First-principles data

At the DFT-HSE06 level, KSrNiSb (Pnma) shows a calculated least direct gap of 0.37 eV.